1. Ru(0001), with a quarter layer of O in hcp hollows (2×2), C atom (bonded to O and 2 C) of intact adsorbed hexafluoroacetylacetone (enol), coverage 0.99 per nm²: RPBE ΔSCF on r²SCAN+rVV10 geometries (remark: not checked against measurements) core-level C 1s binding-energy shift (relative to C bonded to O and 2 C in gaseous Hhfac, 1.31, 1.36 and 1.52 Å from its heavy neighbours, after adding the adsorbate-free surface's work function) -3.33 eV
2. α-cristobalite SiO<sub>2</sub> (101) with silanol number α<sub>OH</sub> = 4.9 nm⁻² (single silanols), C atom (in a molecule with no bond to the surface; bonded to 3 C and Ru; one of 3 alike) of intact adsorbed (2,4-dimethylpentadienyl)(ethylcyclopentadienyl)ruthenium, coverage 0.61 per nm²: HSE06 ΔSCF on r²SCAN+rVV10 geometries (remark: not checked against measurements) core-level C 1s binding-energy shift (relative to C bonded to 3 C and Ru in gaseous Ru(EtCp)(dmpd), 1.43, 1.43, 1.50 and 2.15 Å from its heavy neighbours) 0.22 eV
3. clean Si(100)-p(2×2) with buckled dimers, C atom (in C6H16NSi; bonded to 3 H and C; one of 4 alike) of reacted SiH3(NiPr2) (split into C6H16NSi (on Si) and H (on Si)), coverage 0.85 per nm²: HSE06 ΔSCF on r²SCAN+rVV10 geometries (remark: not checked against measurements; other products may be lower) C 1s binding energy shift relative to C bonded to 3 H and C in gas-phase SiH<sub>3</sub>(NiPr<sub>2</sub>) 0.17 eV
4. amorphous HfO<sub>2</sub> with 6.7 OH groups/nm², C atom (bonded to N and 2 C; one of 2 alike) of intact adsorbed benzotriazole, coverage 0.84 per nm²: r²SCAN ΔSCF on r²SCAN+rVV10 geometries (remark: not checked against measurements; one small patch, and a learned potential made the glass) core-level C 1s binding-energy shift (relative to C bonded to N and 2 C in gaseous benzotriazole, 1.38, 1.40 and 1.41 Å from its heavy neighbours) -0.53 eV, initial-state part of the C 1s shift (relative to C bonded to N and 2 C in gaseous benzotriazole, 1.38, 1.40 and 1.41 Å from its heavy neighbours) 0.66 eV, final-state (screening) part of the C 1s shift (relative to C bonded to N and 2 C in gaseous benzotriazole, 1.38, 1.40 and 1.41 Å from its heavy neighbours) -1.19 eV
5. clean α-Al<sub>2</sub>O<sub>3</sub>(0001), C atom (bonded to H, 2 C and Pt; one of 3 alike) of intact adsorbed Pt(MeCp)Me3, coverage 0.73 per nm²: PBEsol ΔSCF on r²SCAN+rVV10 geometries (remark: not checked against measurements) core-level C 1s binding-energy shift (relative to C bonded to H, 2 C and Pt in gaseous Pt(MeCp)Me3, 1.41, 1.43 and 2.33 Å from its heavy neighbours) -0.10 eV
6. uncovered (110) face of molybdenum, C atom (in C10H9ClHf; bonded to H, 2 C and Hf; one of 7 alike) of reacted HfCp2Cl2 (split into C10H9ClHf (on Mo), H (on Mo) and Cl (on Mo)), coverage 0.89 per nm²: RPBE ΔSCF on r²SCAN+rVV10 geometries (remark: not checked against measurements; other products may be lower) core-level C 1s binding-energy shift (relative to C bonded to H, 2 C and Hf in gaseous HfCp2Cl2, after adding the adsorbate-free surface's work function) -1.04 eV